First-principles data

adsorbate-free amorphous HfO2, reaction [C2H6N]* + MoO2Cl2 → Cl* + [C2H6N]MoO2Cl at a full inhibitor layer of (dimethylamino)trimethylsilane (bound by SiMe3(NMe2) → SiC3H9* + C2H6N*; 0.8 per nm²), cell footprint 1.19 nm², gas pressure set to 10 Pa by transition-state theory on HSE06-D3(BJ)//r²SCAN+rVV10 (remark: not checked against measurements; from a constrained structure, not a true saddle; in the adsorbed product the ligand only bridges to the surface; one patch of a glass that a learned potential made; with estimated vibrations) => base-10 logarithm of the reverse rate coefficient in s⁻¹ at 400 °C 10.6
cyclo[CH2CH2CH2CH2CH2CH2]* + * → cyclo[CH2CH2CH2CH2CH2CH]* + H* over Mo(321) by harmonic transition-state theory on RPBE//rev-vdW-DF2 (remark: the reactant is unbound in this method, so this means little) => log₁₀ of the forward rate constant kf (s⁻¹) at 200 °C 6.3, log₁₀ of the forward rate constant kf (s⁻¹) at 300 °C 7.5, log₁₀ of the forward rate constant kf (s⁻¹) at 400 °C 8.3
corundum (Al2O3), As(Al), charge state +2 by r²SCAN (remark: such values missed their lab check) => initial-state O 1s core-level binding-energy shift relative to the perfect crystal, averaged over 3 atoms 1.8 Å from the defect center 2.17 eV, initial-state O 1s core-level binding-energy shift relative to the perfect crystal, averaged over 3 atoms 1.9 Å from the defect center 2.03 eV, initial-state O 1s core-level binding-energy shift relative to the perfect crystal, averaged over 3 atoms 3.2 Å from the defect center 0.81 eV
reactant complex of the gas-phase insertion Si(CH3)3(N(CH3)2) + SiH2 → CH3N(CH3)Si(CH3)2SiH2CH3, spin multiplicity 1 by ωB97X-D3(BJ) => silicon–carbon distance for the bond that the reaction cleaves 1.86 Å, Mayer bond order (MBO) of the Si–C bond cleaved during the reaction 1.19, internuclear distance R(Si–Si) of the bond created by the reaction 3.08 Å, bond order (Mayer) of the Si-Si bond created by the reaction 0.06, Si–C separation for the bond created by the reaction 3.40 Å, Mayer bond order for the silicon–carbon bond established in the course of the reaction 0.00
zinc-blende SZn (space group F-43m, no. 216), N(S), lowest formation energy configuration for each q by r²SCAN (remark: not checked against measurements) => minimum principal component of the elastic dipole tensor for q = 0 (positive = expansive) -5.3 eV, middle principal value of the elastic dipole tensor Pij at q = 0 (positive = expands the crystal) -5.3 eV, largest eigenvalue of the defect force-dipole tensor at charge 0 (positive when the defect expands the lattice) -4.7 eV
non-crystalline In2O3, O atom (neighbours In at 2.10 Å (which has 6 O), In at 2.12 Å (6 O), In at 2.17 Å (6 O), In at 2.21 Å (5 O)), quenched structure 1, no defects, broadening of 1 eV, energy axis shifted so the ZnO peak matches experiment by r²SCAN with half a core hole (remark: not checked against measurements; a learned potential made the glass) => oxygen K-edge photoabsorption cross section at peak 1 of 2 1.16 Mb, maximum cross-section σ_max of O K-edge absorption peak 2 of 2 0.92 Mb
wurtzite AlN with silicon substituted on 6.25% of cation sites and a compensating cation-vacancy concentration of 2.08% of cation sites, (0001) thin film under 0% biaxial strain, one quasirandom Al44Si3N48 supercell by r²SCAN (remark: not checked against measurements) => clamped static relative permittivity perpendicular to the c axis 7.94, ε∥(0) for E ∥ c at fixed strain 9.33
single gas-phase pair of neutral Ne and Ag atoms, zero of energy at infinitely separated atoms, lowest electronic state obtained by scalar-relativistic PBE0 (remark: not checked against measurements) => potential energy of interaction with the atoms 0.5 Å apart 931.1 eV, potential energy of interaction with the atoms 0.6 Å apart 519.9 eV, potential energy of interaction with the atoms 0.7 Å apart 307.8 eV, potential energy of interaction with the atoms 0.8 Å apart 190.4 eV, potential energy of interaction with the atoms 0.9 Å apart 121.3 eV, potential energy of interaction with the atoms 1 Å apart 78.55 eV
a-In–Ga–Zn–O with cation ratio In:Ga:Zn = 1:3:2, In atom (bonded to 4 O and 1 H; to 5 O without the defect; 2.06 Å from the defect) at interstitial H (charge -1; as H on metal; nearest metals Zn at 1.6 Å, In at 2.1 Å, Ga at 2.4 Å, Ga at 3.1 Å and Ga at 3.2 Å) by HSE06 on r²SCAN geometries (remark: such values missed their lab check, which had only other elements; a learned potential made the glass; usually not the lowest form at this charge; includes a lasting rearrangement of the glass) => nuclear quadrupole interaction constant C_Q(¹¹⁵In) -220 MHz
bare Ru(0001) against SiOCH (modelled by methylated amorphous SiO2 with 2.8 Si-CH3 and 1.4 OH per nm²), initial uptake of bis(ethylcyclopentadienyl)ruthenium after the inhibitor diethyl disulfide (100 Pa; a layer with a one-molecule gap in each cell wherever it stays), precursor pressure of 10 Pa by transition-state theory on r²SCAN+rVV10 (no better than guessing on published processes) (remark: this method missed its lab check on sticking probabilities; first steps on ideal surfaces, not a film's selectivity; one patch of a glass that a learned potential made; the slab may have a lower form; this approach missed its lab check on selectivity; uptake on Ru(0001) is rough; uptake on SiOCH may be too high) => log10[uptake rate on Ru(0001) / uptake rate on SiOCH] at 250 °C 18.6, log10[uptake rate on Ru(0001) / uptake rate on SiOCH] at 350 °C 15.6
InGaZnO4 in a low-density amorphous state at 5.24 g/cm³, O atom (neighbours In at 2.10 Å (which has 4 O), In at 2.12 Å (5 O), In at 2.16 Å (5 O); 2.36 Å from the defect) at interstitial H (charge 0; as H on metal; nearest metals In at 2.3 Å, Ga at 3.1 Å, In at 3.1 Å, Zn at 3.2 Å and In at 3.2 Å) by HSE06 on r²SCAN geometries (remark: a learned potential made the glass; this form is never the stable one in HSE06) => local s spin magnetization inside the PAW sphere 0.003 electrons, l = 1 projected spin population in the atom's PAW augmentation sphere 0.050 electrons
the aqueous oxidation of the Si-Si bond of Si(OH)F-Si on an edge of a ten-atom cage cut from silicon and capped with H, as on a (100) face (a cluster model of silicon) by peracetic acid, 3 further explicit waters, etchant at 1 mol/L, multistep oxidation by ωB97M-V/SMD//B3LYP-D4 (remark: this method missed its lab check) => Gibbs free energy of association of the separated reactants into the reactant complex at 25 °C 15.1 kJ mol⁻¹, ΔG_TS1 referenced to the separate reactants (Si–O bond making and H transfer, T = 25 °C) 42.0 kJ mol⁻¹, Gibbs free energy change for forming the intermediate adduct from the separated reactants at 25 °C 35.6 kJ mol⁻¹, ΔG(TS2) vs. separated reactants (Si–O formation, Si–Si and O–O scission, H transfer, 25 °C) 67.7 kJ mol⁻¹, ΔG of the product complex vs. separated reactants (25 °C) -505.5 kJ mol⁻¹
non-crystalline Ga2O3, O atom (bonded to 3 Ga at 1.85 to 1.90 Å), melt-quench model no. 4, without defects by r²SCAN (remark: such values missed their lab check; a learned potential made the glass) => NQCC C_Q for ¹⁷O 6.04 MHz, electric field gradient asymmetry parameter 0.23
Al2Lu (space group Fd-3m, no. 227), Al(i) by PBEsol + dilute-defect thermodynamics (remark: not checked against measurements; a host atom left its site as it relaxed) => E_f,eff (low T, stoichiometric composition) 3.77 eV
gas-phase dissociation V(O)Me3⁺ (rearranged) → VMe3 + O⁺ by ωB97M-V//ωB97X-D3(BJ) (remark: not checked against measurements; unsure, as CCSD(T) disagrees) => 0 K dissociation energy 12.69 eV
CH2NH2(ads) → CH2NH(ads) + H(ads) on Si-terminated TaSi2(10-12) by harmonic transition-state theory on r²SCAN+rVV10//rev-vdW-DF2 (remark: the same calculation in rev-vdW-DF2 missed its lab check on barriers; the surface itself rearranges) => log10 kb (s⁻¹ per site, unit coverages) at 300 °C 1.2
MoSi2(110)/w-GaN(0001)/MoSi2(110) heterostructure under short-circuit boundary conditions, 8 cation planes thick, tetragonal MoSi2 strained to fit the film, single domain, at the interface that the polarization points toward by r²SCAN+rVV10 (remark: not checked against measurements; the electrode is strained by up to 5.8%; an electrode reconstructed; an interface reacted; the film reconstructed here) => out-of-plane separation Δz between the film's outermost cations and the electrode's terminating plane 2.50 Å, corrugation of the electrode plane nearest the film 0.37 Å, area-normalized Bader charge of the adjacent half-electrode 1.52 e/nm², average net Bader charge of the outermost N in the film -1.61 e, signed distance from the film's outermost cation plane to its outermost nitrogen atom (outward positive) 1.75 Å
P in place of one Mo atom 3.1 Å below the Si-terminated tetragonal MoSi2(112) surface by rev-vdW-DF2 (remark: this method missed its lab check on pure metals; metastable, as a structure with a displaced host atom lies lower) => E_subst for P replacing Mo, with μ(P) = E(PH3, gas) − (3/2)E(H2, gas) and μ(Mo) = E(solid Mo) per atom 3.39 eV, segregation energy ΔE_seg referenced to a like site 5.0 Å beneath the surface (negative values favour this site) -0.71 eV
single gas-phase pair of neutral Na and Cr atoms, zero of energy at infinitely separated atoms, lowest electronic state obtained by scalar-relativistic LDA (remark: not checked against measurements) => potential energy of interaction with the atoms 0.15 Å apart 9234.3 eV, potential energy of interaction with the atoms 0.2 Å apart 5261.2 eV, potential energy of interaction with the atoms 0.25 Å apart 3291.2 eV, potential energy of interaction with the atoms 0.3 Å apart 2222.8 eV, potential energy of interaction with the atoms 0.35 Å apart 1562.9 eV, potential energy of interaction with the atoms 0.4 Å apart 1084.3 eV
amorphous SiO2 surface with an OH density of 4.1 nm⁻², reaction O-H* + Hf(MeCp)2Me(OMe) → O-Hf(MeCp)2Me* + MeOH (Hf(MeCp)2Me(OMe) = methoxo(methyl)bis(methylcyclopentadienyl)hafnium) at a full inhibitor layer of trimethoxy(propyl)silane (bound by Si(nPr)(OMe)3 + H* → SiC5H13O2* + CH4O; 2.8 per nm²), supercell area of 1.45 nm² by ωB97M-V//r²SCAN+rVV10 (remark: not checked against measurements; from a constrained structure, not a true saddle; one patch of a glass that a learned potential made; the slab has a lower form) => ETS relative to the separated reactants 3.09 eV, barrier height measured from the adsorbed state 3.91 eV, ETS(inhibited) − ETS(uninhibited), each at its best site 4.01 eV
Au5Sr (space group P6/mmm, no. 191) by HSE (remark: not checked against measurements) => Fermi surface area (both spin channels included) 23.4 Å⁻², average carrier speed at the Fermi level 11.5 ×10⁵ m/s, DOS at EF 0.289 states/(eV atom)
In-doped wurtzite AlN with In on 16.7% of cation sites, filling adjacent (0001) planes one after another, stress: 0, cell: Al40In8N48, polarization switching: homogeneous, path: via layered hexagonal by LDA (remark: not checked against measurements) => ferroelectric switching barrier 292.7 meV per formula unit, ΔE between final and initial polarization states, E_final − E_initial, with dopants kept on their original sites 0.2 meV per formula unit, spontaneous polarisation along c, taken as half the switched charge 133.9 μC/cm2
Si, H(i)–Sb(Si) complex, lowest formation energy configuration for each q by DD-r²SCAN => minimum principal component of the elastic dipole tensor for q = 0 (positive = expansive) 7.8 eV, middle principal value of the elastic dipole tensor Pij at q = 0 (positive = expands the crystal) 7.8 eV, largest eigenvalue of the defect force-dipole tensor at charge 0 (positive when the defect expands the lattice) 9.3 eV
perfect crystal of fcc Cu, tension normal to (113) at 0 K, lateral lattice fixed, no shear, smallest cell so no slip is possible, tensile stress positive by GGA-PBEsol => stress along the loading direction at 0% strain 0.1 GPa, stress along the loading direction at 3% strain 6.3 GPa, stress along the loading direction at 6% strain 11.1 GPa, stress along the loading direction at 9% strain 15.0 GPa, stress along the loading direction at 12% strain 18.1 GPa, stress along the loading direction at 15% strain 20.4 GPa
La/Ga co-doped CaTiO3 perovskite (1 La replacing Ca and 1 Ga replacing Ti per 8 f.u.), space group P1, single quasi-random configuration, relaxed stress-free cell, referred to pseudocubic axes a ≤ b ≤ c by GGA-PBEsol (remark: the same calculation in PBEsol on the r2SCAN+rVV10 structure missed its lab check) => aa component of the electronic dielectric tensor 5.94, relative permittivity at optical frequencies for E ∥ b 5.93, cc component of the high-frequency dielectric tensor ε∞ 5.94
hexagonal La2O3 (space group P-3m1), Zn on La's site, net spin 1 μB at charge -2 and 0 μB at charge -3 by r²SCAN (remark: one charge is never the lowest (negative U)) => total mass-weighted distortion ΔQ (-2/-3) 4.69 amu^½ Å, largest atom displacement on changing charge state, -2/-3 0.46 Å
AlN(0001), with NH2 on three in four of the top Al atoms and NH3 on the rest, after replacing 3.0 NH2 per nm² by Br, reaction NH2(surface) + 1/2 Br2(g) → Br(surface) + 1/2 N2(g) + H2(g), 1.00 nm² cell by RPBE//r²SCAN+rVV10 (remark: not checked against measurements; a rebuilt layer, which a real surface needn't reach; the polar slab has an unscreened field) => integral reaction energy at this coverage, averaged from zero coverage -0.64 eV
freestanding (100)-oriented HfO2 thin film 6 cation layers thick, cut from the ferroelectric orthorhombic Pca2_1 phase, aluminum substituted for hafnium in the outermost cation layer, 2 Al and 1 oxygen vacancy per 51 Å² (1×2) cell, bare surfaces, polar axis along c by PBEsol on r²SCAN+rVV10 geometries (remark: not checked against measurements; the doped film is only metastable) => reaction energy for Al doping from corundum with monoclinic HfO2 as the by-product -0.037 eV per Al, doping-induced change in the vacuum level difference (dopant-side surface minus opposite surface) 0.40 eV
HfN (space group Fm-3m, no. 225), vacancy-mediated Al diffusion, substitutional on the Hf site, paired with V_Hf by RPBE on r²SCAN geometries (remark: the same calculation in r2SCAN missed its lab check) => activation energy of diffusion at a fixed vacancy concentration 3.68 eV
single gas-phase pair of neutral O and Pb atoms, unrestricted formalism, lowest electronic state obtained by scalar-relativistic r²SCAN => net unpaired electron count at an internuclear distance of 1.8 Å 0.00
HfO2/Si(001) stack, Si atom (bonded to 4 Si at 2.35 to 2.36 Å; 8.6 Å into the Si from the interface) in a stack by HSE (remark: one small model of the interface) => ground-state Si partial charge from intrinsic atomic orbitals 0.00 e
gas-phase reaction MoCl5 + cyclo[OSiH2OSiH2OSiH2] → Mo(OSiH2OSiH2OSiH2Cl)Cl4, second reactant: a molecular model of a siloxane ring of three Si; surface modeled: silica by ωB97X-D3(BJ) => distance between the Mo and Cl atoms of the reacting bond in the first reactant 2.28 Å, first-reactant Mayer bond order for the Mo–Cl bond that undergoes reaction 1.13, Mo partial charge in the first reactant (Hirshfeld scheme) 0.65 e, internuclear distance of the reacting Si–O bond in the second reactant 1.64 Å, MBO of the reacting Si–O bond in reactant 2 1.11, Hirshfeld partial charge on Si at the reaction site of the second reactant 0.51 e